Simulation summary

Formula  Symmetry  System  Functional  Remark  Result
cotunnite-type CaH2  -  neutral Ca-site vacancy (V_Ca), supercell of 24 atoms  r2SCAN  -  average nearest-neighbor outward relaxation at the defect site 0.423 angstrom; maximum atomic displacement in the host lattice 2.792 angstrom
ZnCu2SiTe2Se2  #1  -  HSE06  -  calculated band gap 1.25 eV
SnAg4Ba2Ge3  #38  -  r2SCAN  -  cell volume per atom 24.0 Å^3/atom
Ti4BN2  #63  neutral Ti-site vacancy (V_Ti) (next to 3 N), relative to the pure elements, supercell of 42 atoms  r2SCAN  -  E_form 4.12 eV
AgPd5  #123  neutral interstitial O atom (O_i), Pd-rich case, periodic cell with 54 atoms  r2SCAN  -  E_form 0.85 eV
GaMg2SbN4  #31  Na-on-Mg substitution (Na_Mg), 1 out of 8  PBEsol+SOC  -  total magnetic moment per cell 1 Bohr magnetons; largest on-site spin moment 0.221 Bohr magnetons; largest single-atom μ_orb (magnitude) 0.001 Bohr magnetons
InCo2Y2  #15  -  PBEsol  -  cell volume per atom 19.2 Å^3/atom
hexagonal FeGe  P6/mmm  (10-11) surface, 10.6 Å film  HSE06  -  magnetic moment 1.24 μB/atom
Ti2Bi  I4/mmm  (100) surface, 4.1 Å film  r2SCAN+SOC  -  density of electronic states g(E) within roughly 0.2 eV on either side of the Fermi level 1.864 states/eV per atom
Al4NiPt3  #123  -  PBEsol  -  density of electronic states g(E) within roughly 0.4 eV on either side of the Fermi level 0.389 states/eV per atom
Al2Mn2LaC  #123  neutral Mn-site vacancy (V_Mn), relative to the pure elements, supercell of 24 atoms  PBEsol  doubtful: the cell isn't fully relaxed  E_form 2.27 eV
Sn2IrRhBa  #129  neutral antisite Ir on the Rh sublattice (Ir_Rh), supercell of 30 atoms  r2SCAN+SOC  -  density of electronic states g(E) within roughly 0.4 eV on either side of the Fermi level 0.621 states/eV per atom
cubic double perovskite InKCs2Cl6  -  Cd-on-In substitution (Cd_In), 1 out of 4  r2SCAN  -  cell parameter a 10.98 angstrom; average nearest-neighbor distance at the 6-coordinate dopant site 2.564 angstrom; change in average atomic volume 0.218 %
Co3NiSi2  Pmn21  neutral Ni-on-Si antisite (next to 8 Co and 2 Ni), 24-atom cell  PBEsol  -  density of electronic states g(E) within roughly 0.4 eV on either side of the Fermi level 0.968 states/eV per atom; electron spin polarization in an energy window around E_F -24.87 %; total magnetic moment per cell 7.727 Bohr magnetons; largest on-site spin moment 0.768 Bohr magnetons
LaSbO4  #15  -  HSE06  -  formation energy per atom -2.38 eV atom⁻¹
Sr3SeTe2  C2/m  P substituting for Se, 1 in 5  PBEsol  doubtful  energy of substitution 3.01 eV
Bi2GaZr3Hf3  #189  -  HSE06  -  density of electronic states g(E) within roughly 0.4 eV on either side of the Fermi level 0.300 states/eV per atom
TlU2Se6  #71  -  LDA  -  magnetic moment 0.39 μB/atom
hP12-WB2  -  Co-on-W substitution (Co_W), 1 out of 16  PET-OMat-S (machine-learned potential)  -  energy of substitution 0.86 eV
NbZrHf2N4  #166  -  PBEsol  without LO-TO splitting  highest Γ-point phonon frequency 553 cm⁻¹
Ga3AlAs2Sb2  C2  Sn substituting for Ga (site 2 of 2), 1 in 12  r2SCAN  doubtful  energy of substitution 1.32 eV
In2PSb  -  (110) film, about 9 Å thick, with As for the outermost P  HSE06  -  calculated band gap 1.51 eV
AuKI4  #14  (0 0 1) surface plane, film 13.5 angstroms in thickness  HSE06  -  surface energy σ 0.08 J m-2
PdNiSr6Ca2  #38  -  HSE06  -  calculated band gap 0.00 eV